DFT results

According to r²SCAN with HSE06 band edges, Cu on Al's site in CuAlTeSe (Cc) (remark: further charges may be stable) has a (1-/2-) level relative to the valence band maximum of 1.28 eV and a (1-/2-) level's depth below the conduction band minimum of 0.88 eV.
At the HSE level, As(Ge) in α-cristobalite GeO2 (P41212) shows a (1+/1-) level relative to the valence band maximum of 4.09 eV and a (1+/1-) level's depth below the conduction band minimum of 1.36 eV.
According to r²SCAN+rVV10, the (11-1) surface of C12H8Hg2I4N6 (P-1) (ending in H (out of CH3) over CH2 (out of CH3) and 2 C, from the bulk band edges) has an ionization potential of 5.92 eV.
At the HSE level, a La(Zr)-C(O) pair in ordered Hf0.5Zr0.5O2 (Pc) (an ordered alloy) (remark: the host may rearrange around C_O–La_Zr(+3); the host may rearrange around C_O(+4)) shows a binding energy for C(O)^4+ + La(Zr)^1- -> (C(O)-La(Zr))^3+ (positive if bound) of 0.98 eV.
At the r²SCAN level, the (100) surface of La5Ge2C2 (Pbam) (ending in La over La and GeC) shows a WF of 2.60 eV.
According to r²SCAN with HSE06 band edges, O(i) in wolframite-type InTaO4 has a (2+/1+) level relative to the valence band maximum of 0.64 eV, a (2+/1+) level's depth below the conduction band minimum of 4.66 eV, a (1+/0) level relative to the valence band maximum of 1.25 eV, a donor ionization energy (1+/0) of 4.05 eV, a (0/2-) level relative to the valence band maximum of 2.88 eV and a (0/2-) level's depth below the conduction band minimum of 2.42 eV.
According to HSE, the (111) surface plane of LaNiSb (F-43m) (terminated by a half-occupied layer of La, with Ni beneath, from the bulk band edges) has an ionization potential of 2.01 eV.
At the r²SCAN level, the (10-2) surface plane of Na(H3PO4)(H2PO4) (P21/c) (H-terminated, with H and O beneath, from the bulk band edges) shows a CBM depth below vacuum of 1.83 eV.